## cubic Ir3Cr [Pm-3m]
PET-OMat-S (machine-learned potential) results
volume: 14 Å³ per atom

## tetragonal RuNb8 [I4/mmm], -0.5% [100] uniaxial strain
r2SCAN results
volume: 17 Å³ per atom

## tetragonal AlMn3Cr2 [P4/mmm], at 10 GPa
PET-OMat-S (machine-learned potential) results
volume: 11 Å³ per atom

## orthorhombic MoZr5 [Cmmm], at 16 GPa
SevenNet-0 (machine-learned potential) results
remark: doubtful: it relaxed to a cell whose proportions differ from the given one's by over 8%
volume: 19 Å³ per atom